Calculations on solid Al(C13H30N3S)(Me)2 (C13H30N3S has SMILES CC(C)(C)N=S(C)(=NC(C)(C)C)[N-]C(C)(C)C) (molecular crystal, space group P21/c, 8 formula units per primitive cell, an ordered model of a disordered crystal) with rev-vdW-DF2 yield a mass per unit volume of 1.065 g/cm^3 and a unit-cell length along the unique axis of 16.310 angstrom.
With ωB97X-D3(BJ), we obtain for gaseous LaCl3(thf)⁺ (doublet, cation of: trichloro(tetrahydrofuran)lanthanum) a largest ∠Cl–La–O of 125 degrees.
With r2SCAN ΔSCF, we obtain for an O atom (neighbours Zn at 1.93 Å (which has 4 O), Zn at 1.96 Å (4 O), In at 2.16 Å (6 O), Zn at 2.28 Å (5 O); 3.98 Å from the defect) at an O vacancy (charge 0; the missing O was bonded to 1 In and 3 Zn; nearest metals Zn at 1.5 Å, Zn at 1.7 Å, Zn at 1.8 Å, In at 2.8 Å and In at 2.9 Å) in a-In-Zn-O (cation ratio In:Zn = 1:2) (remark: not checked against measurements; a learned potential made the glass) an O 1s core-level shift (CLS) from the mean O binding energy in the pristine film of -0.15 eV.
Calculations on the protonolysis reaction SiHCl₂OCH₃(g) + CH₃OH(g) → SiCl₂(OCH₃)₂(g) + H₂(g) with transition-state theory with Eckart tunneling on ωB97M-V//ωB97X-D3(BJ) (remark: this method missed its lab check on rates) yield a common logarithm of the limiting high-pressure reaction probability per collision at 100 °C of -21.2, a common logarithm of the limiting high-pressure reaction probability per collision at 200 °C of -18.1, a common logarithm of the limiting high-pressure reaction probability per collision at 300 °C of -15.9 and a common logarithm of the limiting high-pressure reaction probability per collision at 400 °C of -14.4.
Calculations on the elementary step CH₃N(CH₃)CH₂CH₂NCH₃* + * → CH₃N(CH₃)CH₂CH₂NCH₂* + H* on Ni₂Al₃(101̄1) with Al termination with optB88-vdW//rev-vdW-DF2 (remark: the same calculation in rev-vdW-DF2 missed its lab check; the barrier may be too low, as DFT didn't follow the whole path) yield an energy barrier for the surface reaction from the adsorbed initial state of 1.04 eV.
With HSE06, we obtain for defect complex of an oxygen vacancy and an added fluorine atom near the a-ZrO₂/a-Al₂O₃ heterointerface (0.1 Å into the amorphous Al2O3 from interface 1) (remark: one site in one model; this method missed its lab check) an isotropic hyperfine coupling constant A_iso of the 91Zr nucleus with the most spin density, charge state 0 of 62.5 MHz.
With PBEsol, we obtain for a Mn adatom on Ir(110) (remark: the same calculation in r2SCAN+rVV10 missed its lab check on metal adatoms) an adsorption energy relative to the free atom (negative = bound) of -5.051 eV.
With CCSD(T)//ωB97X-D3(BJ), we obtain for the gas-phase dissociative ionization e⁻ + Nb(vinyl)Cl4 → NbCl4⁺ + C2H3 + 2 e⁻ (remark: not checked against measurements; some of this molecule's thresholds have a large triples correction) a reaction threshold energy from thermochemistry at 0 K of 9.81 eV.
Calculations on a Zn atom (neighbours O at 1.93, 1.98 and 2.02 Å; H at 1.69 Å; nearest metal Zn at 2.86 Å; 1.69 Å from the defect) at an O vacancy holding one H (charge 0; as H on metal; the missing O was bonded to 1 Ga and 2 Zn; nearest metals Zn at 1.2 Å, Ga at 1.7 Å, Zn at 2.5 Å, Zn at 3.3 Å and Ga at 3.4 Å) in amorphous Ga-Zn oxide (Ga:Zn = 1:2) with HSE06 on r2SCAN geometries (remark: a learned potential made the glass; it may ionize in a larger cell; this form is never the stable one in HSE06) yield a s-like net spin within the atom's PAW radius of 0.018 electrons, a p-orbital spin population in the atom's PAW sphere of 0.027 electrons and a spin-up minus spin-down d occupation in the atom's PAW sphere of 0.012 electrons.
Calculations on a defect pair of gallium replacing aluminum and gallium replacing aluminum in α-Al₂O₃ (#167) (charge +1, spin 1/2, about C1 symmetry, nucleus: Al with 6 O at 1.84 to 1.96 Å, 1.91 Å from the atom with the most spin) with HSE06 (remark: the isotropic part lacks core polarization) yield a principal ²⁷Al hyperfine coupling of smallest magnitude of -13.2 MHz, an aluminum-27 A-tensor principal value ranked second by magnitude of -15.9 MHz and a largest-magnitude principal value of the ²⁷Al hyperfine tensor of -16.1 MHz.
With RPBE//rev-vdW-DF2, we obtain for the decomposition of surface-bound SiBrCl₃ to surface-bound SiBrCl₂ and Cl on Si-terminated ZrSi₂(021) (c < a < b) (remark: DFT didn't follow the whole path; the reactant is unbound in this method, so this means little) an energy barrier for the surface reaction from the adsorbed initial state of 0.62 eV.
With G0W0@ωB97X-D3(BJ)//ωB97X-D3(BJ), we obtain for gaseous LaH(OiPr)2 (name: hydridodiisopropoxolanthanum) (remark: not checked against measurements) an ionisation energy of occupied level 7, counted from the highest, degenerate levels grouped of 14.5 eV, an ionisation energy of occupied level 8, counted from the highest, degenerate levels grouped of 14.9 eV, an ionisation energy of occupied level 9, counted from the highest, degenerate levels grouped of 15.8 eV, an ionisation energy of occupied level 10, counted from the highest, degenerate levels grouped of 18.6 eV, an ionisation energy of occupied level 11, counted from the highest, degenerate levels grouped of 22.2 eV and an ionisation energy of occupied level 12, counted from the highest, degenerate levels grouped of 23.5 eV.